Simulation summary

- Pt5InGe (space group P4/mmm), Ag substituting for Pt (12-fold site), on 1 of 20 sublattice sites: r2SCAN substitution energy 0.14 eV
- (111) Rb2ReI6 surface (space group Fm-3m), 19.4 Å thick film: PBEsol (remark: not the ground state) net moment 0.33 μB per atom